Simulation summary

Calculations on orthorhombic CsScSe2 (cesium scandium selenide) (space group Immm, no. 71) (under 8 GPa) with LDA yield a theoretical smallest direct gap of 1.049 eV.
With r2SCAN, we obtain for rhombohedral RbClF6 (space group R-3m, no. 166) (keeping the KClF6 lattice) a theoretical band gap of 3.23 eV.
Calculations on Ta4Pd (space group Fmmm) with MACE-MPA-0 (machine-learned potential) (remark: without LO-TO splitting) yield a highest zone-center phonon of 140 cm⁻¹.
With HSE06, we obtain for monoclinic In2Ti2O7 (indium titanium oxide) (space group C2/m, no. 12) (biaxially strained by -2% in the (001) plane) a volume of 13.4 Å³ per atom.
Calculations on tetragonal GaKGeO4 (space group I-4, no. 82) with r2SCAN (remark: doubtful) yield a hole mass (harmonic mean over directions) of 4.264 m_e.
With PBEsol+DMFT, we obtain for orthorhombic intermetallic V3Rh3Co2 (space group Immm, no. 71) (under 12 GPa) a largest lasting moment of a d shell in the paramagnet of 0.580 μB, a largest instantaneous moment of a d shell of 1.914 μB and a mass enhancement of the quasiparticles of 1.431.
With BEEF-vdW, we obtain for orthorhombic MgAl2Se4 (magnesium aluminum selenide) (space group Ima2, no. 46) (chemically ordered, C2) a formation energy of -0.96 eV per atom.
With PBEsol+U, we obtain for cubic In2MnZnF6 (indium manganese zinc fluoride) (space group Fm-3m, no. 225) a magnetic moment of 0.50 μB per atom.